[r2SCAN+U] rhombohedral Cu1 F6 Tl1 (R-3, #148): largest atomic magnetic moment = 1.23 μ_B, saturation magnetization = 0.00 T, magnetic energy difference ΔE = E_other − EFM (lowest-energy other order) = -4 meV per magnetic atom
[DFT (r2SCAN)] cubic barium stannate, temperature: 300, grain: 20: κL along the highest-κ direction at 300 K (r2SCAN, BTE) = 8.71 W/(m K), r2SCAN-BTE orientationally averaged lattice thermal conductivity at 300 K in the isotopically pure limit = 8.81 W/(m K), four-phonon contribution to the total scattering rate of heat-carrying phonons at 300 K (BTE, r2SCAN) = 11.5 %, thermal-conductivity-weighted median phonon mean free path at 300 K from r2SCAN BTE calculations = 16.2 nm, lattice contribution to the thermal conductivity along a at 300 K (Boltzmann transport, r2SCAN functional) = 8.71 W/(m K), BTE-calculated b-direction phonon thermal conductivity κph at 300 K in r2SCAN = 8.71 W/(m K); vs experiment: thermal conductivity = 9.7 W/(m K) (cubic, ceramic, 298 K)
[DFT (r2SCAN)] H-phase Ti2AlC, spin-orbit: if heavy: phonon-limited resistivity at 300 K along the most conductive direction (r2SCAN, with any spin-orbit correction) = 8.45 micro-ohm cm, ratio of worst-direction to best-direction resistivity in r2SCAN, after any SOC correction = 3.92, ρph(77 K) from Ziman's resistivity formula = 0.66 micro-ohm cm, temperature coefficient of the phonon-limited resistivity at 300 K (r2SCAN, with any spin-orbit correction) = 0.449 % per K, Drude relaxation time at 300 K (r2SCAN, with any spin-orbit correction) = 27.9 fs, ωp (r2SCAN + SOC correction, if any) = 3.95 eV
[DFT (r2SCAN)] tetragonal Ba1 S4 W1 (I4_1/a, #88): ρ = 4.31 g/cm3, decomposition energy ΔEd (compound minus competing phases) = 65 meV atom⁻¹, cohesive energy Ec = 4.86 eV atom⁻¹
[r2SCAN+rVV10] Bi17Te2 (R-3m): formation energy per atom = 0.0 eV atom⁻¹
[r2SCAN+rVV10] cubic In3 P4 Tl1 (P-43m, #215): shear modulus = 32 GPa, Young's modulus of elasticity = 83 GPa
[DFT (r2SCAN)] cubic Ta1 Tc2 V1 (Fm-3m, #225), (221) slab: specific surface energy = 3.4 J m-2
[DFT (r2SCAN)] tetragonal Ni3 Pt1 Zn4 (P4/mmm, #123): mean atomic volume = 12 Å³/atom